DFT results

| Formula | Symmetry | Method | Remark | Highest phonon wavenumber at q = 0 (without LO–TO splitting) [cm-1] |
|---|---|---|---|---|
| tetragonal ZrNbGe | I4/mmm | MACE-MPA-0 (machine-learned potential) | without LO-TO splitting | 238 |